First-principles data

Al2 Mg1 Se1 Te3 in P1; r²SCAN+rVV10; average on-site harmonic force constant for magnesium 82 N/m; average on-site harmonic force constant for aluminum 145 N/m; average on-site harmonic force constant for tellurium 111 N/m; average on-site harmonic force constant for selenium 119 N/m
Ge1 Mg1 O3 in P21/m, temperature: 600 K; r²SCAN+rVV10; frequency at 50% cumulative lattice thermal conductivity 108 1/cm; frequency at 90% cumulative lattice thermal conductivity 284 1/cm